Computed values

| crystal | space group | case | functional | remark | result |
|---|---|---|---|---|---|
| TiRh3 | Pm-3m | +3% uniaxial strain along [111], other dimensions held | r²SCAN | - | lowest optical phonon at the zone centre (negative if imaginary) 140.3 cm⁻¹ |
| Pb₂MgSnTe₄ | P4mm, #99 | - | HSE | - | theoretical band gap 0.48 eV |
| Cd₂SeTe | R3m, #160 | [0001] axis strained uniaxially by +2% | r²SCAN | - | mean transverse strain -0.589 % |
| InCrO₂ | R-3m, #166 | (11-20) plane strained biaxially by +1.5% | HSE | - | lowest optical phonon at the zone centre (negative if imaginary) 71.52 cm⁻¹ |
| CsLiCu₂Br₄ | I222, #23 | [100] axis strained uniaxially by +1% | r²SCAN | - | lattice constant a 6.741 Å; lattice constant b 8.425 Å; lattice constant c 9.125 Å; density 3.759 g/cm³; mean distance to the nearest neighbour 2.480 Å; shortest distance from Li to its first shell of neighbours 2.559 Å |
| ZrNbPd₂Ga₂ | Pm, #6 | - | GGA-PBEsol | - | volume 15.9 Å³/atom |
| Ta₂CuCS₂ | P3m1, #156 | - | HSE12s | - | theoretical band gap 0.00 eV |
| HgZnCdSe₃ | Cc, #9 | uniaxial [010] strain of +2%, laterally clamped | PET-OMat-S (machine-learned potential) | without LO-TO splitting | highest zone-center phonon frequency 186 cm-1 |